Simulation summary

Within PBEsol on HSE06 geometries, As on Si's site next to interstitial H in alpha-quartz SiO2 (space group P3221) (charge -1, spin 1/2, about C1 symmetry, nucleus: As with 3 O at 1.87 to 1.98 Å, part of the defect and with the most spin) (remark: this charge is never the stable one; the isotropic part lacks core polarization; in a test radical the isotropic part was over 25% off the all-electron value) is found to have an A_iso(⁷⁵As) of 67.9 MHz and an axial component T of the As-75 hyperfine tensor (A∥ = a_iso + 2T) of 268 MHz.
Gallium on the arsenic site in zinc-blende GaAs (charge +1, spin 3/2, about Td symmetry, nucleus: As with 4 Ga at 2.44 to 2.47 Å, 4.03 Å from the atom with the most spin, mean of 12 alike) was studied in PBEsol on HSE06 geometries (remark: the ground state is unsure; the isotropic part lacks core polarization; in a test radical the isotropic part was over 25% off the all-electron value), where its A_iso(⁷⁵As) equals 9.69 MHz and its axial component T of the As-75 hyperfine tensor (A∥ = a_iso + 2T) equals 6.26 MHz.
As on Zr's site in monoclinic ZrO2 (space group P21/c) (charge 0, spin 1/2, about C1 symmetry, nucleus: As with 4 O at 1.78 to 2.15 Å, part of the defect and with the most spin) was studied in HSE06 hybrid DFT (remark: this charge is never the stable one; the isotropic part lacks core polarization; in a test radical the isotropic part was over 25% off the all-electron value), where its A_iso(⁷⁵As) equals 4739 MHz and its axial component T of the As-75 hyperfine tensor (A∥ = a_iso + 2T) equals 96.1 MHz.
An arsenic-for-nitrogen substitution in wurtzite AlN (space group P6_3mc, no. 186) (charge +2, spin 1, about Cs symmetry, nucleus: As with 4 Al at 2.31 to 2.49 Å, part of the defect and with the most spin) was studied in HSE06 hybrid DFT (remark: the isotropic part lacks core polarization; in a test radical the isotropic part was over 25% off the all-electron value), where its A_iso(⁷⁵As) equals 11.6 MHz and its axial component T of the As-75 hyperfine tensor (A∥ = a_iso + 2T) equals -105 MHz.
A complex of a substitutional arsenic impurity and fluorine at an interstitial site in c-Si (charge +1, spin 1/2, about Cs symmetry, nucleus: As with 4 Si at 2.39 to 2.42 Å, part of the defect, 2.4 Å from the atom with the most spin) was studied in PBEsol on HSE06 geometries (remark: this charge is never the stable one; probably depends on the cell's size; the isotropic part lacks core polarization; in a test radical the isotropic part was over 25% off the all-electron value), where its A_iso(⁷⁵As) equals 394 MHz and its axial component T of the As-75 hyperfine tensor (A∥ = a_iso + 2T) equals 5.02 MHz.
Within HSE06 hybrid DFT, the arsenic–vacancy pair in C (space group Fd-3m, no. 227) (charge 0, spin 1/2, about C2h symmetry, nucleus: As with 6 C at 1.99 to 2.02 Å, part of the defect, 2.01 Å from the atom with the most spin) (remark: the isotropic part lacks core polarization; in a test radical the isotropic part was over 25% off the all-electron value) is found to have an A_iso(⁷⁵As) of -231 MHz and an axial component T of the As-75 hyperfine tensor (A∥ = a_iso + 2T) of 12.4 MHz.
Within DD-PBE0 on HSE06 geometries, an arsenic-for-zinc substitution in wurtzite ZnO (space group P6_3mc, no. 186) (charge +2, spin 1/2, about C3v symmetry, nucleus: As with 4 O at 1.79 to 1.86 Å, part of the defect and with the most spin) (remark: this charge is never the stable one; the isotropic part lacks core polarization) is found to have an A_iso(⁷⁵As) of 4834 MHz and an axial component T of the As-75 hyperfine tensor (A∥ = a_iso + 2T) of 23.2 MHz.
A complex of an arsenic-for-nitrogen substitution and the nitrogen vacancy in α-GaN (charge 0, spin 1/2, about Cs symmetry, nucleus: As with 4 Ga at 2.27 to 2.31 Å, part of the defect, 3.56 Å from the atom with the most spin) was studied in r2SCAN on HSE06 geometries (remark: the isotropic part lacks core polarization; in a test radical the isotropic part was over 25% off the all-electron value), where its A_iso(⁷⁵As) equals -20.5 MHz and its axial component T of the As-75 hyperfine tensor (A∥ = a_iso + 2T) equals -1.53 MHz.
A complex of an arsenic-for-silicon substitution and interstitial carbon in 4H-SiC (4H polytype, charge 0, spin 1/2, on the hexagonal site of Si, about Cs symmetry, nucleus: As with 4 C at 1.77 to 1.93 Å, part of the defect, 1.77 Å from the atom with the most spin) was studied in HSE06 hybrid DFT (remark: the isotropic part lacks core polarization; in a test radical the isotropic part was over 25% off the all-electron value), where its A_iso(⁷⁵As) equals -64.5 MHz and its axial component T of the As-75 hyperfine tensor (A∥ = a_iso + 2T) equals -4.95 MHz.
An arsenic-for-oxygen substitution in β-Ga2O3 (space group C2/m, no. 12) (charge 0, spin 1/2, on the O site with 3 Ga at a mean 1.91 Å, about Cs symmetry, nucleus: As with 3 Ga at 2.26 to 2.34 Å, part of the defect and with the most spin) was studied in DD-PBE0 on HSE06 geometries (remark: this charge is never the stable one; the isotropic part lacks core polarization), where its A_iso(⁷⁵As) equals 264 MHz and its axial component T of the As-75 hyperfine tensor (A∥ = a_iso + 2T) equals 231 MHz.
An arsenic-for-hafnium substitution in monoclinic HfO2 (charge -2, spin 1/2, about C1 symmetry, nucleus: As with 2 O at 1.85 to 1.86 Å, part of the defect and with the most spin) was studied in r2SCAN on HSE06 geometries (remark: this charge is never the stable one; the isotropic part lacks core polarization; in a test radical the isotropic part was over 25% off the all-electron value), where its A_iso(⁷⁵As) equals -106 MHz and its axial component T of the As-75 hyperfine tensor (A∥ = a_iso + 2T) equals 285 MHz.
Within DD-PBE0 on HSE06 geometries, As on Al's site in α-Al2O3 (space group R-3c) (charge +1, spin 1/2, about C3 symmetry, nucleus: As with 6 O at 1.93 to 2.00 Å, part of the defect and with the most spin) (remark: this charge is never the stable one; the isotropic part lacks core polarization) is found to have an A_iso(⁷⁵As) of 8646 MHz and an axial component T of the As-75 hyperfine tensor (A∥ = a_iso + 2T) of 3.20 MHz.